First-principles data

## La3NiO4 [#164]
r²SCAN results
remark: the magnetic order is undecided
magnetic moment per atom: 0.02 μB per atom

## CoNi2Ge2 [#62]
r²SCAN results
density: 8.63 g/cm3
ΔE vs. competing phases: 11 meV per atom
cohesive energy per atom: 4.56 eV atom⁻¹
density of states at the Fermi energy: 0.41 per eV per atom

## Co3Ni [Pm-3n]
r²SCAN results
bulk elastic modulus: 214 GPa

## Rh3Si5 [#10], no spin
r²SCAN results
density: 6.10 g/cm3
cohesive energy per atom: 5.44 eV atom⁻¹
density of states at the Fermi energy: 0.218 per eV per atom

## Zn3BN3 [#194]
r²SCAN results
magnetic moment per atom: 0.00 μB per atom

## Li2CoO3 [#70]
r2SCAN+U results
maximum atomic magnetic moment μ_max: 0.94 μB
spontaneous magnetization: 0.00 T
min(E_non-FM) − EFM: -5 meV per magnetic atom

## Mn4IrPd3 [I4mm]
r²SCAN results
shear modulus G: 67 GPa
elastic modulus: 173 GPa

## Zn3Au2F12 [#2], no spin
r²SCAN results
computed direct band gap: 2.26 eV